Calculated properties

a Si dangling bond (backed by two Ge and one O) near the interface of HfO2/SiO2 on Si0.75Ge0.25(001) strained to Si, 0.4 Å into the Si0.75Ge0.25 from interface 4, the lower (001) face of Si0.75Ge0.25 against SiO2, total charge +1, reaction: Si-H → bare Si + H on a nearby anion by r²SCAN (remark: one path at one site in one model; the products have a lower arrangement; the same calculation in HSE06 missed its lab check) → final-state energy relative to the neutral passivated site and a hole at the Si0.75Ge0.25 valence-band maximum 2.65 eV